Cu1 Li1 Te3 U1 (P2_1/m, #11) by r2SCAN+rVV10 => states at Fermi level with spin-orbit coupling 0.25 per eV per atom
Ca2SbS (R-3m) by r2SCAN+rVV10 => states at Fermi level with spin-orbit coupling 0.37 per eV per atom
Ag3 Pd4 Sb1 (I4/mmm, #139) by r2SCAN meta-GGA => states at Fermi level with spin-orbit coupling 0.31 per eV per atom
P5 Ta2 (Pnma, #62) by r2SCAN meta-GGA => states at Fermi level with spin-orbit coupling 0.43 per eV per atom, cohesive energy with spin-orbit coupling 5.16 eV/atom